Task: estimate the r2SCAN result for tetragonal intermetallic CsNaAu (#139).
Answer: ε$_{2}$^inter(0.5 eV) 28, ε$_{2}$^inter(0.75 eV) 27, ε$_{2}$^inter(1 eV) 13, ε$_{2}$^inter(1.25 eV) 12, ε$_{2}$^inter(1.5 eV) 10 and ε$_{2}$^inter(2 eV) 1.4

Q: What does r2SCAN give for orthorhombic intermetallic Sc$_{4}$IrGa$_{3}$ (#25)?
A: The ε$_{2}$^inter(3 eV) is 13 and the ε$_{2}$^inter(5 eV) is 9.2.

Q: What does r2SCAN give for orthorhombic intermetallic ZrCu$_{6}$In$_{6}$ (#71)?
A: The ε$_{2}$^inter(0.5 eV) is 67, the ε$_{2}$^inter(0.75 eV) is 43, the ε$_{2}$^inter(1 eV) is 36, the ε$_{2}$^inter(1.25 eV) is 31, the ε$_{2}$^inter(1.5 eV) is 29 and the ε$_{2}$^inter(2 eV) is 23.

Task: estimate the r2SCAN result for cubic sodium strontium boride NaSrB$_{12}$ (#225).
Answer: ε$_{2}$^inter(3 eV) 3.5 and ε$_{2}$^inter(5 eV) 6.1

Task: estimate the r2SCAN result for tetragonal intermetallic VCo$_{2}$Rh (#123).
Answer: ε$_{2}$^inter(3 eV) 22 and ε$_{2}$^inter(5 eV) 7.8

Task: estimate the r2SCAN result for tetragonal intermetallic Mg$_{2}$Ag$_{2}$Sn (#127).
Answer: ε$_{2}$^inter(3 eV) 6.8 and ε$_{2}$^inter(5 eV) 2.2

Q: What does r2SCAN give for tetragonal lanthanum nickel gallium antimonide La$_{2}$Ni$_{4}$GaSb$_{3}$ (#115)?
A: The ε$_{2}$^inter(3 eV) is 10 and the ε$_{2}$^inter(5 eV) is 8.3.

Q: What does r²SCAN+rVV10 give for monoclinic barium palladium antimonide Ba$_{3}$Pd$_{2}$Sb$_{4}$ (#12)?
A: The ε$_{2}$^inter(3 eV) is 10 and the ε$_{2}$^inter(5 eV) is 6.8.

Task: estimate the r2SCAN result for LaRu4P3 (P4/mmm).
Answer: ε$_{2}$^inter(0.5 eV) 47, ε$_{2}$^inter(0.75 eV) 50, ε$_{2}$^inter(1 eV) 34, ε$_{2}$^inter(1.25 eV) 21, ε$_{2}$^inter(1.5 eV) 17 and ε$_{2}$^inter(2 eV) 13

Task: estimate the r2SCAN result for cubic intermetallic MgCuAuIn (#216).
Answer: ε$_{2}$^inter(3 eV) 7.1 and ε$_{2}$^inter(5 eV) 3.2

Task: estimate the r2SCAN result for Y3Cu4P4O2 (I4/mmm).
Answer: ε$_{2}$^inter(3 eV) 11 and ε$_{2}$^inter(5 eV) 8.9

Q: What does r2SCAN give for Hf5Cu3 (P4/mmm)?
A: The ε$_{2}$^inter(3 eV) is 15 and the ε$_{2}$^inter(5 eV) is 9.5.

Q: What does r2SCAN give for orthorhombic copper arsenide Cu$_{5}$As (#67)?
A: The ε$_{2}$^inter(3 eV) is 10 and the ε$_{2}$^inter(5 eV) is 6.7.

Q: What does r²SCAN+rVV10 give for tetragonal calcium hafnium antimonide CaHfSb (#129)?
A: The ε$_{2}$^inter(3 eV) is 11 and the ε$_{2}$^inter(5 eV) is 8.1.

Task: estimate the r2SCAN result for cubic C1 Mg2 O1 Sc6 (#225).
Answer: ε$_{2}$^inter(3 eV) 15 and ε$_{2}$^inter(5 eV) 3.9

Q: What does r2SCAN give for tetragonal titanium tantalum zinc carbide Ti$_{2}$TaZnC (#123)?
A: The ε$_{2}$^inter(0.5 eV) is 17, the ε$_{2}$^inter(0.75 eV) is 22, the ε$_{2}$^inter(1 eV) is 20, the ε$_{2}$^inter(1.25 eV) is 19, the ε$_{2}$^inter(1.5 eV) is 21 and the ε$_{2}$^inter(2 eV) is 23.

Task: estimate the r²SCAN+U result for rhombohedral lanthanum nickel oxide LaNiO$_{3}$ (#167).
Answer: ε$_{2}$^inter(0.5 eV) 5.9, ε$_{2}$^inter(0.75 eV) 5.6, ε$_{2}$^inter(1 eV) 8.1, ε$_{2}$^inter(1.25 eV) 8.3, ε$_{2}$^inter(1.5 eV) 5.4 and ε$_{2}$^inter(2 eV) 3.3

Task: estimate the r2SCAN result for monoclinic zirconium nickel silicide ZrNiSi (#11).
Answer: ε$_{2}$^inter(0.5 eV) 30, ε$_{2}$^inter(0.75 eV) 28, ε$_{2}$^inter(1 eV) 29, ε$_{2}$^inter(1.25 eV) 28, ε$_{2}$^inter(1.5 eV) 27 and ε$_{2}$^inter(2 eV) 22

Q: What does r2SCAN give for Sc2ZnGa9 (P4/mmm)?
A: The ε$_{2}$^inter(3 eV) is 12 and the ε$_{2}$^inter(5 eV) is 5.5.

Q: What does r2SCAN give for orthorhombic intermetallic Ta$_{2}$V$_{3}$Mo$_{3}$ (#71)?
A: The ε$_{2}$^inter(3 eV) is 21 and the ε$_{2}$^inter(5 eV) is 16.

Q: What does r2SCAN give for rhombohedral intermetallic NiAuSn$_{6}$ (#148)?
A: The ε$_{2}$^inter(0.5 eV) is 129, the ε$_{2}$^inter(0.75 eV) is 125, the ε$_{2}$^inter(1 eV) is 101, the ε$_{2}$^inter(1.25 eV) is 73, the ε$_{2}$^inter(1.5 eV) is 52 and the ε$_{2}$^inter(2 eV) is 23.

Task: estimate the r2SCAN result for tetragonal zirconium silicide Zr$_{3}$Si (#139).
Answer: ε$_{2}$^inter(0.5 eV) 66, ε$_{2}$^inter(0.75 eV) 62, ε$_{2}$^inter(1 eV) 40, ε$_{2}$^inter(1.25 eV) 34, ε$_{2}$^inter(1.5 eV) 28 and ε$_{2}$^inter(2 eV) 21

Task: estimate the r2SCAN result for tetragonal lanthanum yttrium germanide LaYGe (#139).
Answer: ε$_{2}$^inter(0.5 eV) 18, ε$_{2}$^inter(0.75 eV) 17, ε$_{2}$^inter(1 eV) 19, ε$_{2}$^inter(1.25 eV) 18, ε$_{2}$^inter(1.5 eV) 21 and ε$_{2}$^inter(2 eV) 18

Task: estimate the r2SCAN result for trigonal calcium aluminum silicide CaAlSi$_{2}$ (#164).
Answer: ε$_{2}$^inter(0.5 eV) 1.3, ε$_{2}$^inter(0.75 eV) 5.1, ε$_{2}$^inter(1 eV) 7.5, ε$_{2}$^inter(1.25 eV) 8.7, ε$_{2}$^inter(1.5 eV) 7.3 and ε$_{2}$^inter(2 eV) 11